At the PBE+D3(BJ) level, K (Im-3m) shows a DOS within ~0.4 eV of EF of 0.784 states/eV per atom.